Simulation summary

HSE06 run on BeCdSe₂ (Pmn2₁), (100) face, film thickness 9.7 Å finished: mean distance to the nearest neighbour = 2.304 Å, distance between the film's outermost nuclei = 8.549 Å, shortest distance between two atoms = 2.157 Å
r2SCAN run on V₄WIr₅ (P4/mmm), (110) face, film thickness 5.8 Å finished: mean distance to the nearest neighbour = 2.596 Å, distance between the film's outermost nuclei = 3.785 Å, shortest distance between two atoms = 2.548 Å